{"formula": "Ti2CBi2", "sg": "R-3m, No. 166", "xc": "DFT-LDA", "volume [Å^3/atom]": 19.1}
{"formula": "MgHgBi", "sg": "Pnma", "xc": "r²SCAN", "volume [Å^3/atom]": 27.1}
{"formula": "ScCu2PbP2", "sg": "P-3m1, No. 164", "xc": "r²SCAN", "volume [Å^3/atom]": 17.7}
{"formula": "Rb3BrCl2", "sg": "P4/mmm, No. 123", "xc": "r2SCAN+rVV10", "volume [Å^3/atom]": 30.8}